{"formula": "MgSc₃Fe₂", "sg": "P4/mmm", "case": "(1 1 0) surface plane, 11.0 Å thick film", "xc": "HSE12s", "remark": "doubtful", "work function [eV]": 3.4}
{"formula": "Rh₂Pd₇", "sg": "P-31m", "case": "(10-10) surface plane, 8.2 Å thick film", "xc": "hybrid DFT (HSE06)", "work function [eV]": 4.6}
{"formula": "LaAgCu", "case": "(110) slab, thickness t ≈ 8 Å (ordered-cell indices)", "xc": "hybrid DFT (HSE06)", "work function [eV]": 2.4}
{"formula": "Rb₂LaOsO₆", "sg": "Fm-3m", "case": "(1 1 0) surface plane, 9.0 Å thick film", "xc": "optB88-vdW", "work function [eV]": 3.8}